Calculated properties

| Formula | Symmetry | System | Theory | Remark | Result | experiment |
|---|---|---|---|---|---|---|
| D024 Pt3Ti | P63/mmc | point defect Re_Pt (site 1 of 2), substituted fraction x = 1/24 | DFT-HSE06 | doubtful: the average over energy may be far from the value at the Fermi level itself, and can even change the other way | average DOS within approximately ±0.4 eV of the Fermi level 0.312 states/eV per atom | - |
| Ga2Mg2S2Se3 | P-3m1 | 2D slab, 1 layer thick | r²SCAN+D3(BJ) | - | directional harmonic mean hole mass ⟨1/mh*⟩⁻¹ 0.399 m₀ | - |
| Al2In3Sb5 | I-4m2 | (100) surface plane, 4.5 Å thin film | DFT-r2SCAN | - | specific surface energy 0.4 J m-2 | - |
| AlIn4N5 | I-4m2 | (100) surface plane, 3.4 Å thin film | MACE-MPA-0 (machine-learned potential) | doubtful: the cells may differ in a second way, such as a distortion that only some of them made, so their differences needn't come from the stated change | specific surface energy 0.8 J m-2 | - |
| InNbTi2 | P4/mmm | (110) surface plane, 7.1 Å thin film | DFT-HSE06 | - | average DOS within approximately ±0.2 eV of the Fermi level 0.913 states/eV per atom | - |
| Sc3CoGa3Sn2 | P-62m | (10-10) surface, 18.0 Å film | DFT-r2SCAN | - | work function 4.0 eV | - |
| Sn2SiGe2 | C2/m | - | DFT-r2SCAN | - | closest atom–atom distance 2.598 Å | - |
| Pt4SrGe12 | Im-3 | - | BEEF-vdW | - | average DOS within approximately ±0.4 eV of the Fermi level 0.507 states/eV per atom | - |
| AlInTeS2 | Cm | - | r²SCAN+D3(BJ) | - | B0 34 GPa | - |
| MoK2O2S2 | C2/c | - | DFT-HSE06 | - | computed maximum gap around the Fermi energy 3.097 eV; computed gap between the highest occupied and lowest unoccupied levels 3.097 eV | - |
| Pt6CrHf | P4/mmm | point defect Y_Hf, substituted fraction x = 1/4 | DFT-HSE06 | - | average DOS within approximately ±0.4 eV of the Fermi level 0.542 states/eV per atom; spin polarization ratio near the Fermi energy 10.37 %; total spin moment ms of the cell 14.4 Bohr magnetons; maximum atom-resolved spin moment 3.522 Bohr magnetons | - |
| In5Zn2Hf4 | P2/m | - | DFT-PBEsol | - | average DOS within approximately ±0.4 eV of the Fermi level 0.431 states/eV per atom; isotropic shear modulus μ (Hill approximation) 59.71 GPa; VRH-averaged elastic modulus E 150.3 GPa; highest phonon frequency at q = 0 for the cell used in the calculation 211.1 1/cm; polycrystalline Poisson's ratio ν (Hill average) 0.258; longitudinal wave speed cL in a polycrystal 4.127 km s⁻¹ | - |
| Ni6CoGe4 | P3m1 | neutral point defect V_Ge (next to 10 Ni), 33-atom supercell, referenced to the pure elements | DFT-r2SCAN | - | formation energy E_f 1.4 eV | - |
| Al2Fe3 | Fdd2 | - | DFT-HSE06 | - | average DOS within approximately ±0.2 eV of the Fermi level 0.264 states/eV per atom; spin polarization ratio near the Fermi energy -61.44 %; maximum atom-resolved spin moment 2.809 Bohr magnetons | - |
| GaCu4Te5 | Cm | - | r²SCAN+SOC | - | average DOS within approximately ±0.4 eV of the Fermi level 0.508 states/eV per atom | - |
| In4AlP4Sb | Cm | (11-20) surface, 4.2 Å film | DFT-r2SCAN | - | CBM depth below vacuum 3.6 eV | - |
| Sn2MoO6 | P42/mnm | (001) surface plane, 14.6 Å thin film | PBEsol+DMFT | - | maximum long-time d-shell magnetic moment in the paramagnetic phase 1.801 Bohr magnetons; maximum short-time (τ = 0) d-shell moment 2.159 Bohr magnetons | - |
| Ga2RuV5 | P-4m2 | - | DFT-HSE06 | - | average DOS within approximately ±0.4 eV of the Fermi level 0.704 states/eV per atom | - |
| Pt2RhTi3 | P4/mmm | - | DFT-PBEsol | - | cell volume per atom 15 Å3/atom | - |
| AgNaN2O4 | Fdd2 | (100) surface plane, 5.8 Å thin film | DFT-PBEsol | doubtful: the cells may differ in a second way, such as a distortion that only some of them made, so their differences needn't come from the stated change | valence band maximum below the vacuum level 5.9 eV | - |
| PbBa2F6 | Immm | - | N12 | - | computed Eg 5.3 eV | - |
| AlTa2 | I41/amd | point defect W_Ta (next to 6 Al and 6 Ta), substituted fraction x = 1/16 | DFT-r2SCAN | - | lattice parameter a 3.972 Å; lattice constant c 25.88 Å; average nearest-neighbor distance at the 12-coordinate dopant site 2.874 Å; atomic volume change ΔΩ/Ω0 -0.614 % | - |
| Ga4Ba9 | I4/m | (101) surface plane, 10.4 Å thin film | DFT-PBEsol | - | average DOS within approximately ±0.2 eV of the Fermi level 0.984 states/eV per atom | - |
| ReKCl5F | I4mm | - | DFT-r2SCAN | - | ΔEf -1.3 eV/atom | - |
| MoNb2Hf | P4/mmm | (110) surface plane, 9.1 Å thin film | DFT-PBEsol | - | work function 4.4 eV | - |
| Ir3ScB2 | P6/mmm | point defect Mg_Sc, with 16.7% magnesium | r²SCAN-L | doubtful: the cell's symmetry or starting geometry may have kept it from a lower structure | average DOS within approximately ±0.4 eV of the Fermi level 0.307 states/eV per atom | - |
| MnTa | Pm-3m | - | optB88-vdW | - | computed Eg 0.0 eV | - |
| Zr3HfSb2P2 | P3m1 | - | DFT-r2SCAN | without LO-TO splitting | highest Γ-point phonon frequency 371 1/cm | - |
| Lu2Ba3O6 | I4/mmm | (101) surface plane, 8.4 Å thin film | HISS+SOC | - | computed minimum direct energy gap 4.461 eV | - |
| chalcopyrite AlAgTe2 | - | point defect Lu_Ag, substituted fraction x = 1/10 | DFT-HSE06 | doubtful: the k-mesh, or the interpolation on it, may be too coarse | computed maximum gap around the Fermi energy 1.801 eV; total spin moment ms of the cell 0.000 Bohr magnetons; maximum atom-resolved spin moment 0.000 Bohr magnetons | undoped AlAgTe2 (chalcopyrite, I-42d): band gap 2.35 eV |
| CsICl6 | R-3m | - | DFT-HSE06 | - | computed maximum gap around the Fermi energy 3.063 eV; computed gap between the highest occupied and lowest unoccupied levels 3.063 eV | - |
| HfNi2Si2 | P4/nmm | (100) surface, 5.5 Å film | HISS | - | computed Eg 0.0 eV | - |